Relaxed structures from a DFT study of these cases:
- MoO2Cl2 adsorbed on bare NiSi(010), in the setting Pnma, whose b is the shortest axis
- the reaction MoO2Cl2 → MoOCl2* + O* on bare NiSi(010), in the setting Pnma, whose b is the shortest axis
- the reaction MoO2Cl2 → MoO2Cl* + Cl* on bare NiSi(010), in the setting Pnma, whose b is the shortest axis

They can include metastable forms and reference structures, such as a clean host or a free molecule. Learned potentials proposed many of the starting structures, and made any amorphous part.

A slab (Cl2MoNi40O2Si40), relaxed in r2SCAN+rVV10 with the first 32 atoms held:
85
Lattice="10.1792 0 0 0 11.0949 0 0 0 25" pbc="T T F"
Si 4.181 0.468 6
Si 9.271 0.468 6
Si 1.636 2.305 6
Si 6.726 2.305 6
Ni 5.048 3.819 6
Ni 10.138 3.819 6
Ni 2.504 4.502 6
Ni 7.593 4.502 6
Si 4.181 6.016 6
Si 9.271 6.016 6
Si 1.636 7.853 6
Si 6.726 7.853 6
Ni 5.048 9.367 6
Ni 10.138 9.367 6
Ni 2.504 10.049 6
Ni 7.593 10.049 6
Ni 2.586 1.046 7.674
Ni 7.676 1.046 7.674
Ni 0.041 1.728 7.674
Ni 5.131 1.728 7.674
Si 3.453 3.242 7.674
Si 8.543 3.242 7.674
Si 0.908 5.079 7.674
Si 5.998 5.079 7.674
Ni 2.586 6.593 7.674
Ni 7.676 6.593 7.674
Ni 0.041 7.276 7.674
Ni 5.131 7.276 7.674
Si 3.453 8.79 7.674
Si 8.543 8.79 7.674
Si 0.908 10.626 7.674
Si 5.998 10.626 7.674
Si 4.179 5.818 9.17
Si 9.252 5.821 9.182
Si 1.63 8.048 9.166
Si 6.728 8.048 9.171
Ni 2.491 10.155 9.335
Si 4.184 0.577 9.42
Si 9.274 0.591 9.447
Si 1.62 2.216 9.4
Si 6.702 2.195 9.415
Ni 5.025 3.71 9.365
Ni 10.115 3.707 9.386
Ni 2.467 4.396 9.364
Ni 7.544 4.368 9.41
Ni 5.015 9.486 9.361
Ni 10.106 9.49 9.383
Ni 7.579 10.165 9.38
Ni 5.119 7.265 10.541
Ni 2.582 6.627 10.564
Ni 7.641 6.599 10.58
Ni 0.034 7.257 10.574
Si 0.887 5.168 10.888
Si 3.421 8.73 10.89
Si 8.498 8.684 10.888
Si 5.908 5.147 10.953
Ni 2.602 1.121 11.123
Ni 7.633 1.088 11.215
Si 8.588 3.267 11.214
Si 3.516 3.358 11.206
Si 1.052 10.566 11.183
Si 5.981 10.577 11.185
Ni 0.057 1.674 11.308
Ni 5.09 1.683 11.256
Ni 10.124 8.927 12.442
Ni 7.577 4.916 12.452
Ni 2.451 5.006 12.486
Si 9.361 6.392 12.53
Si 4.23 6.518 12.498
Si 6.821 7.443 12.549
Ni 5.012 8.894 12.488
Si 9.243 11.07 12.528
Ni 10.112 4.171 12.586
Si 1.699 7.409 12.559
Ni 2.466 9.616 12.645
Ni 7.511 9.682 12.566
Si 6.639 2.744 12.671
Si 4.163 0.029 12.763
Si 1.666 2.707 12.757
Ni 4.953 4.279 12.777
O 2.303 2.118 14.142
Mo 4.132 1.679 14.632
Cl 6.733 1.783 14.655
Cl 4.427 4.058 14.98
O 4.111 0.712 15.981

A slab (Cl2MoNi40O2Si40), relaxed in r2SCAN+rVV10 with the first 32 atoms held:
85
Lattice="10.1792 0 0 0 11.0949 0 0 0 25" pbc="T T F"
Si 4.181 0.468 6
Si 9.271 0.468 6
Si 1.636 2.305 6
Si 6.726 2.305 6
Ni 5.048 3.819 6
Ni 10.138 3.819 6
Ni 2.504 4.502 6
Ni 7.593 4.502 6
Si 4.181 6.016 6
Si 9.271 6.016 6
Si 1.636 7.853 6
Si 6.726 7.853 6
Ni 5.048 9.367 6
Ni 10.138 9.367 6
Ni 2.504 10.049 6
Ni 7.593 10.049 6
Ni 2.586 1.046 7.674
Ni 7.676 1.046 7.674
Ni 0.041 1.728 7.674
Ni 5.131 1.728 7.674
Si 3.453 3.242 7.674
Si 8.543 3.242 7.674
Si 0.908 5.079 7.674
Si 5.998 5.079 7.674
Ni 2.586 6.593 7.674
Ni 7.676 6.593 7.674
Ni 0.041 7.276 7.674
Ni 5.131 7.276 7.674
Si 3.453 8.79 7.674
Si 8.543 8.79 7.674
Si 0.908 10.626 7.674
Si 5.998 10.626 7.674
Si 4.136 5.804 9.177
Si 9.245 5.808 9.163
Si 1.618 8.055 9.174
Si 6.682 8.071 9.172
Si 4.179 0.598 9.384
Si 9.289 0.586 9.419
Si 1.61 2.184 9.397
Si 6.736 2.174 9.419
Ni 5.026 3.665 9.358
Ni 10.11 3.684 9.371
Ni 2.458 4.342 9.432
Ni 7.571 4.348 9.416
Ni 5.015 9.533 9.445
Ni 10.122 9.512 9.405
Ni 2.485 10.189 9.381
Ni 7.563 10.201 9.372
Ni 7.645 6.629 10.545
Ni 0.011 7.238 10.534
Ni 2.531 6.608 10.581
Ni 5.105 7.222 10.579
Si 5.935 5.133 10.8
Si 3.394 8.676 10.814
Si 8.491 8.719 10.795
Si 0.806 5.122 10.893
Ni 2.627 1.223 11.184
Ni 7.753 1.202 11.226
Ni 5.191 1.524 11.231
Ni 0.071 1.549 11.285
Si 8.864 3.404 11.346
Si 3.817 3.37 11.408
Si 1.203 10.497 11.415
Si 6.458 10.471 11.515
Si 3.949 10.838 12.29
Ni 2.497 4.903 12.392
Ni 7.558 4.935 12.357
Ni 5.058 8.907 12.403
Ni 10.119 8.896 12.392
Si 1.51 2.854 12.591
Si 6.466 2.896 12.621
Si 8.9 6.854 12.577
Si 9.038 10.878 12.641
Si 1.225 6.943 12.662
Si 3.768 6.872 12.683
Si 6.319 6.933 12.687
Ni 5.049 4.892 12.803
Ni 2.503 8.93 12.812
Ni 7.612 8.873 12.822
Ni 10.123 4.806 12.965
Mo 9.016 2.383 13.722
O 9.191 0.541 14.117
O 7.136 2.466 14.084
Cl 1.529 2.013 14.551
Cl 9.432 4.273 15.083

A slab (Cl2MoNi40O2Si40), relaxed in r2SCAN+rVV10 with the first 32 atoms held:
85
Lattice="10.1792 0 0 0 11.0949 0 0 0 25" pbc="T T F"
Si 4.181 0.468 6
Si 9.271 0.468 6
Si 1.636 2.305 6
Si 6.726 2.305 6
Ni 5.048 3.819 6
Ni 10.138 3.819 6
Ni 2.504 4.502 6
Ni 7.593 4.502 6
Si 4.181 6.016 6
Si 9.271 6.016 6
Si 1.636 7.853 6
Si 6.726 7.853 6
Ni 5.048 9.367 6
Ni 10.138 9.367 6
Ni 2.504 10.049 6
Ni 7.593 10.049 6
Ni 2.586 1.046 7.674
Ni 7.676 1.046 7.674
Ni 0.041 1.728 7.674
Ni 5.131 1.728 7.674
Si 3.453 3.242 7.674
Si 8.543 3.242 7.674
Si 0.908 5.079 7.674
Si 5.998 5.079 7.674
Ni 2.586 6.593 7.674
Ni 7.676 6.593 7.674
Ni 0.041 7.276 7.674
Ni 5.131 7.276 7.674
Si 3.453 8.79 7.674
Si 8.543 8.79 7.674
Si 0.908 10.626 7.674
Si 5.998 10.626 7.674
Si 4.16 5.825 9.188
Si 9.273 5.824 9.172
Si 1.646 8.037 9.176
Si 6.714 8.045 9.171
Ni 10.106 9.473 9.347
Ni 7.574 10.152 9.341
Si 9.273 0.558 9.403
Si 1.616 2.194 9.421
Si 6.706 2.223 9.394
Ni 5.021 3.708 9.388
Ni 10.122 3.716 9.352
Ni 2.458 4.367 9.419
Ni 7.558 4.402 9.356
Ni 5.013 9.486 9.38
Ni 2.489 10.161 9.379
Si 4.182 0.592 9.453
Ni 0.038 7.266 10.546
Ni 2.557 6.596 10.609
Ni 7.669 6.622 10.559
Ni 5.117 7.256 10.594
Si 5.972 5.162 10.887
Si 3.407 8.693 10.896
Si 8.516 8.721 10.886
Si 0.823 5.145 10.958
Ni 7.679 1.107 11.108
Ni 2.533 1.084 11.232
Ni 10.163 1.679 11.211
Si 3.486 3.249 11.228
Si 8.644 3.386 11.183
Si 0.885 10.57 11.174
Si 6.113 10.574 11.182
Ni 5.15 1.675 11.316
Ni 5.027 8.953 12.449
Ni 2.48 4.87 12.464
Ni 7.543 5.006 12.472
Si 4.277 6.338 12.534
Si 9.303 6.539 12.496
Si 6.774 7.417 12.544
Ni 10.097 8.898 12.497
Si 4.141 0.003 12.564
Ni 5.054 4.123 12.585
Si 1.746 7.469 12.565
Ni 7.548 9.626 12.621
Ni 2.42 9.703 12.563
Si 9.221 0.053 12.719
Si 1.506 2.684 12.715
Si 6.845 2.704 12.722
Ni 10.032 4.316 12.787
O 7.737 2.13 14.023
O 1.215 1.894 14.183
Mo 9.542 1.829 14.493
Cl 9.641 4.197 15.007
Cl 9.364 0.656 16.409

A slab (Cl2MoNi40O2Si40), relaxed in r2SCAN+rVV10 with the first 32 atoms held:
85
Lattice="10.1792 0 0 0 11.0949 0 0 0 25" pbc="T T F"
Si 4.181 0.468 6
Si 9.271 0.468 6
Si 1.636 2.305 6
Si 6.726 2.305 6
Ni 5.048 3.819 6
Ni 10.138 3.819 6
Ni 2.504 4.502 6
Ni 7.593 4.502 6
Si 4.181 6.016 6
Si 9.271 6.016 6
Si 1.636 7.853 6
Si 6.726 7.853 6
Ni 5.048 9.367 6
Ni 10.138 9.367 6
Ni 2.504 10.049 6
Ni 7.593 10.049 6
Ni 2.586 1.046 7.674
Ni 7.676 1.046 7.674
Ni 0.041 1.728 7.674
Ni 5.131 1.728 7.674
Si 3.453 3.242 7.674
Si 8.543 3.242 7.674
Si 0.908 5.079 7.674
Si 5.998 5.079 7.674
Ni 2.586 6.593 7.674
Ni 7.676 6.593 7.674
Ni 0.041 7.276 7.674
Ni 5.131 7.276 7.674
Si 3.453 8.79 7.674
Si 8.543 8.79 7.674
Si 0.908 10.626 7.674
Si 5.998 10.626 7.674
Si 9.259 5.77 9.143
Si 1.637 8.071 9.14
Si 6.702 8.08 9.135
Si 4.153 5.795 9.159
Ni 7.574 10.181 9.338
Si 9.278 0.584 9.424
Si 1.606 2.182 9.421
Si 6.725 2.196 9.42
Ni 5.03 3.692 9.388
Ni 2.435 4.363 9.403
Ni 7.549 4.365 9.383
Ni 5.008 9.52 9.401
Ni 10.103 9.493 9.352
Ni 2.498 10.174 9.354
Si 4.177 0.616 9.451
Ni 10.087 3.669 9.455
Ni 2.539 6.613 10.519
Ni 7.661 6.632 10.481
Ni 0.017 7.26 10.452
Ni 5.101 7.264 10.518
Si 8.496 8.713 10.826
Si 5.965 5.188 10.851
Si 3.379 8.687 10.871
Si 0.791 5.181 10.958
Ni 2.562 1.112 11.213
Ni 7.694 1.131 11.191
Si 3.458 3.278 11.218
Si 0.975 10.544 11.173
Si 6.134 10.591 11.203
Ni 0.017 1.574 11.289
Ni 5.13 1.691 11.328
Si 8.882 3.435 11.494
Ni 2.495 4.982 12.415
Ni 7.537 5.079 12.433
Ni 5.019 8.92 12.401
Ni 10.12 8.856 12.39
Si 4.267 6.436 12.508
Si 9.226 6.708 12.467
Si 1.672 7.333 12.539
Si 6.721 7.365 12.496
Si 4.118 11.05 12.526
Ni 5 4.209 12.551
Ni 7.529 9.537 12.609
Ni 2.426 9.591 12.616
Si 6.766 2.809 12.657
Si 1.45 2.863 12.682
Si 9.255 10.977 12.683
Ni 10.141 4.722 13.006
O 7.561 2.373 14.048
Mo 9.483 2.397 14.016
O 9.568 0.514 14.182
Cl 1.856 2.117 14.674
Cl 9.711 4.416 15.236

A slab (Cl2MoNi40O2Si40), relaxed in r2SCAN+rVV10 with the first 32 atoms held:
85
Lattice="10.1792 0 0 0 11.0949 0 0 0 25" pbc="T T F"
Si 4.181 0.468 6
Si 9.271 0.468 6
Si 1.636 2.305 6
Si 6.726 2.305 6
Ni 5.048 3.819 6
Ni 10.138 3.819 6
Ni 2.504 4.502 6
Ni 7.593 4.502 6
Si 4.181 6.016 6
Si 9.271 6.016 6
Si 1.636 7.853 6
Si 6.726 7.853 6
Ni 5.048 9.367 6
Ni 10.138 9.367 6
Ni 2.504 10.049 6
Ni 7.593 10.049 6
Ni 2.586 1.046 7.674
Ni 7.676 1.046 7.674
Ni 0.041 1.728 7.674
Ni 5.131 1.728 7.674
Si 3.453 3.242 7.674
Si 8.543 3.242 7.674
Si 0.908 5.079 7.674
Si 5.998 5.079 7.674
Ni 2.586 6.593 7.674
Ni 7.676 6.593 7.674
Ni 0.041 7.276 7.674
Ni 5.131 7.276 7.674
Si 3.453 8.79 7.674
Si 8.543 8.79 7.674
Si 0.908 10.626 7.674
Si 5.998 10.626 7.674
Si 4.154 5.815 9.183
Si 9.235 5.843 9.19
Si 1.609 8.044 9.177
Si 6.692 8.052 9.189
Si 4.188 0.565 9.38
Si 9.281 0.599 9.42
Si 1.596 2.196 9.398
Si 6.733 2.196 9.379
Ni 5.028 3.679 9.377
Ni 10.096 3.703 9.353
Ni 2.481 4.347 9.412
Ni 7.567 4.364 9.423
Ni 5.012 9.506 9.422
Ni 10.125 9.522 9.432
Ni 2.493 10.163 9.354
Ni 7.576 10.19 9.356
Ni 2.557 6.62 10.562
Ni 7.654 6.649 10.613
Ni 5.085 7.248 10.598
Ni 0.019 7.26 10.614
Si 0.85 5.143 10.806
Si 5.945 5.176 10.816
Si 8.493 8.745 10.83
Si 3.375 8.737 10.91
Ni 2.644 1.183 11.117
Ni 7.719 1.228 11.193
Ni 5.162 1.511 11.217
Ni 0.111 1.467 11.308
Si 3.723 3.315 11.401
Si 1.363 10.385 11.367
Si 6.401 10.459 11.429
Si 9.003 3.356 11.487
Si 6.504 2.993 12.28
Ni 2.471 4.896 12.383
Ni 7.603 4.926 12.4
Ni 5.047 8.957 12.421
Ni 10.123 8.995 12.433
Si 1.23 6.916 12.632
Si 4.045 10.993 12.578
Si 9.007 10.992 12.614
Si 1.313 2.952 12.674
Si 3.771 6.856 12.657
Si 8.863 6.918 12.714
Si 6.309 6.963 12.699
Ni 5.047 4.887 12.808
Ni 10.133 4.949 12.831
Ni 7.606 8.938 12.835
Ni 2.458 8.835 12.978
Mo 1.402 0.271 13.718
O 3.38 0.485 13.937
O 1.435 2.158 14.106
Cl 9.201 0.494 14.709
Cl 1.655 9.452 15.058

A slab (Cl2MoNi40O2Si40), relaxed in r2SCAN+rVV10 with the first 32 atoms held:
85
Lattice="10.1792 0 0 0 11.0949 0 0 0 25" pbc="T T F"
Si 4.181 0.468 6
Si 9.271 0.468 6
Si 1.636 2.305 6
Si 6.726 2.305 6
Ni 5.048 3.819 6
Ni 10.138 3.819 6
Ni 2.504 4.502 6
Ni 7.593 4.502 6
Si 4.181 6.016 6
Si 9.271 6.016 6
Si 1.636 7.853 6
Si 6.726 7.853 6
Ni 5.048 9.367 6
Ni 10.138 9.367 6
Ni 2.504 10.049 6
Ni 7.593 10.049 6
Ni 2.586 1.046 7.674
Ni 7.676 1.046 7.674
Ni 0.041 1.728 7.674
Ni 5.131 1.728 7.674
Si 3.453 3.242 7.674
Si 8.543 3.242 7.674
Si 0.908 5.079 7.674
Si 5.998 5.079 7.674
Ni 2.586 6.593 7.674
Ni 7.676 6.593 7.674
Ni 0.041 7.276 7.674
Ni 5.131 7.276 7.674
Si 3.453 8.79 7.674
Si 8.543 8.79 7.674
Si 0.908 10.626 7.674
Si 5.998 10.626 7.674
Si 4.17 0.405 9.282
Si 9.251 0.4 9.291
Si 1.649 2.349 9.299
Si 6.725 2.358 9.297
Ni 2.496 4.526 9.314
Si 4.2 6.03 9.337
Si 1.627 7.86 9.326
Ni 5.034 9.339 9.341
Ni 10.134 9.336 9.336
Ni 2.491 10.034 9.33
Ni 10.125 3.845 9.368
Ni 5.033 3.857 9.362
Ni 7.581 4.538 9.361
Si 9.271 6.045 9.369
Si 6.719 7.816 9.378
Ni 7.567 10.011 9.377
Ni 0.045 1.695 10.848
Ni 2.605 1.056 10.939
Ni 7.645 1.051 10.931
Ni 5.105 1.733 10.853
Ni 2.596 6.608 10.933
Si 3.422 3.234 10.98
Si 8.508 3.17 10.956
Si 0.948 5.09 11.044
Si 8.644 8.78 11.03
Si 0.968 10.626 11.001
Si 5.939 10.637 11.026
Si 5.96 5.141 11.08
Ni 7.705 6.596 11.125
Ni 0.076 7.225 11.111
Ni 5.104 7.285 11.066
Si 3.476 8.868 11.101
Ni 10.091 3.703 12.421
Ni 4.952 3.818 12.515
Ni 7.517 4.377 12.502
Si 6.757 8.098 12.474
Ni 7.622 10.149 12.457
Si 9.361 0.495 12.569
Si 4.26 0.561 12.624
Si 1.612 2.23 12.623
Si 6.632 2.272 12.607
Ni 2.43 4.384 12.57
Si 1.731 7.916 12.624
Ni 10.161 9.437 12.55
Si 9.265 5.817 12.712
Ni 2.494 10.169 12.691
Si 3.997 6.031 12.753
Ni 5.032 9.498 12.756
O 4.985 8.546 14.501
Cl 9.422 6.535 14.671
Mo 3.372 7.836 14.666
Cl 2.07 9.805 15.076
O 3.131 6.67 15.857

A slab (Cl2MoNi40O2Si40), relaxed in r2SCAN+rVV10 with the first 32 atoms held:
85
Lattice="10.1792 0 0 0 11.0949 0 0 0 25" pbc="T T F"
Si 4.181 0.468 6
Si 9.271 0.468 6
Si 1.636 2.305 6
Si 6.726 2.305 6
Ni 5.048 3.819 6
Ni 10.138 3.819 6
Ni 2.504 4.502 6
Ni 7.593 4.502 6
Si 4.181 6.016 6
Si 9.271 6.016 6
Si 1.636 7.853 6
Si 6.726 7.853 6
Ni 5.048 9.367 6
Ni 10.138 9.367 6
Ni 2.504 10.049 6
Ni 7.593 10.049 6
Ni 2.586 1.046 7.674
Ni 7.676 1.046 7.674
Ni 0.041 1.728 7.674
Ni 5.131 1.728 7.674
Si 3.453 3.242 7.674
Si 8.543 3.242 7.674
Si 0.908 5.079 7.674
Si 5.998 5.079 7.674
Ni 2.586 6.593 7.674
Ni 7.676 6.593 7.674
Ni 0.041 7.276 7.674
Ni 5.131 7.276 7.674
Si 3.453 8.79 7.674
Si 8.543 8.79 7.674
Si 0.908 10.626 7.674
Si 5.998 10.626 7.674
Si 4.163 5.81 9.172
Si 9.264 5.803 9.156
Si 1.634 8.062 9.16
Si 6.717 8.051 9.163
Si 4.172 0.589 9.428
Si 9.258 0.588 9.425
Si 1.619 2.194 9.409
Si 6.726 2.187 9.44
Ni 5.032 3.7 9.369
Ni 10.116 3.702 9.363
Ni 2.451 4.369 9.402
Ni 7.562 4.375 9.379
Ni 5.011 9.489 9.373
Ni 10.1 9.498 9.376
Ni 2.482 10.172 9.38
Ni 7.575 10.167 9.365
Ni 2.549 6.605 10.55
Ni 0.028 7.254 10.511
Ni 7.664 6.609 10.55
Ni 5.116 7.255 10.557
Si 0.817 5.15 10.945
Si 5.959 5.165 10.879
Si 3.402 8.684 10.882
Si 8.508 8.7 10.867
Ni 2.538 1.102 11.223
Ni 0.026 1.66 11.234
Si 3.493 3.301 11.206
Si 8.701 3.369 11.238
Si 0.916 10.566 11.208
Si 6.089 10.573 11.177
Ni 7.68 1.118 11.281
Ni 5.108 1.681 11.262
Ni 5.024 8.911 12.441
Ni 2.48 4.975 12.454
Ni 7.554 4.986 12.467
Si 4.268 6.432 12.529
Si 9.304 6.541 12.482
Si 1.706 7.408 12.532
Si 6.785 7.4 12.541
Ni 10.087 8.879 12.454
Si 4.122 11.061 12.534
Si 1.568 2.797 12.648
Si 6.72 2.79 12.592
Ni 4.998 4.207 12.597
Ni 2.421 9.638 12.589
Ni 7.528 9.61 12.59
Si 9.209 0.025 12.749
Ni 10.076 4.345 12.823
O 9.462 0.546 14.275
Cl 1.996 2.031 14.722
Cl 9.744 4.362 15.111
Mo 9.764 2.016 15.452
O 9.299 1.767 17.026

A slab (Cl2MoNi40O2Si40), relaxed in r2SCAN+rVV10 with the first 32 atoms held:
85
Lattice="10.1792 0 0 0 11.0949 0 0 0 25" pbc="T T F"
Si 4.181 0.468 6
Si 9.271 0.468 6
Si 1.636 2.305 6
Si 6.726 2.305 6
Ni 5.048 3.819 6
Ni 10.138 3.819 6
Ni 2.504 4.502 6
Ni 7.593 4.502 6
Si 4.181 6.016 6
Si 9.271 6.016 6
Si 1.636 7.853 6
Si 6.726 7.853 6
Ni 5.048 9.367 6
Ni 10.138 9.367 6
Ni 2.504 10.049 6
Ni 7.593 10.049 6
Ni 2.586 1.046 7.674
Ni 7.676 1.046 7.674
Ni 0.041 1.728 7.674
Ni 5.131 1.728 7.674
Si 3.453 3.242 7.674
Si 8.543 3.242 7.674
Si 0.908 5.079 7.674
Si 5.998 5.079 7.674
Ni 2.586 6.593 7.674
Ni 7.676 6.593 7.674
Ni 0.041 7.276 7.674
Ni 5.131 7.276 7.674
Si 3.453 8.79 7.674
Si 8.543 8.79 7.674
Si 0.908 10.626 7.674
Si 5.998 10.626 7.674
Si 4.172 5.829 9.188
Si 9.262 5.831 9.174
Si 6.731 8.016 9.189
Si 1.63 8.057 9.169
Ni 7.583 10.144 9.349
Si 4.181 0.572 9.418
Si 9.267 0.585 9.425
Si 1.616 2.213 9.399
Si 6.71 2.214 9.405
Ni 5.026 3.717 9.377
Ni 10.114 3.718 9.361
Ni 2.453 4.388 9.387
Ni 7.56 4.399 9.361
Ni 5.023 9.472 9.371
Ni 10.101 9.503 9.399
Ni 2.484 10.164 9.375
Ni 2.551 6.61 10.566
Ni 7.672 6.589 10.634
Ni 0.03 7.267 10.556
Ni 5.129 7.251 10.595
Si 0.824 5.149 10.943
Si 5.975 5.144 10.922
Si 3.411 8.688 10.886
Si 8.5 8.702 10.896
Ni 2.553 1.099 11.18
Ni 7.686 1.112 11.169
Si 3.479 3.301 11.184
Si 8.647 3.345 11.192
Si 0.911 10.598 11.226
Si 6.106 10.567 11.16
Ni 0.036 1.688 11.253
Ni 5.101 1.673 11.256
Ni 2.47 4.957 12.452
Si 4.255 6.417 12.536
Si 9.324 6.495 12.514
Si 1.694 7.441 12.53
Ni 5.029 8.925 12.454
Ni 10.079 8.94 12.486
Si 4.139 11.069 12.521
Si 6.68 2.709 12.629
Ni 4.979 4.19 12.607
Ni 7.587 4.897 12.557
Si 6.799 7.416 12.605
Ni 7.526 9.633 12.614
Ni 2.426 9.661 12.585
Si 1.628 2.733 12.724
Si 9.158 0.103 12.762
Ni 10.083 4.26 12.79
O 9.093 0.922 14.225
Mo 8.295 2.627 14.479
Cl 2.202 1.981 14.592
Cl 9.873 4.246 15.097
O 7.178 2.643 15.714
